Simulation summary

When the bcc W Σ3(110) twist GB with Si solute (substituting for W, 4.69 solute atoms per nm²) is calculated with PBEsol + SOC + Landauer transport (remark: the same calculation in r2SCAN missed its lab check on pure metals' clean boundaries; the functionals differ widely on the added resistance; may not be converged), the additional specific resistance due to the solute is 0.12 fΩ m², the specific resistance is 1.77 fΩ m², the average electron reflection coefficient is 57.0 % and the Landauer conductance per unit area is 0.3225 ×10¹⁵ S/m².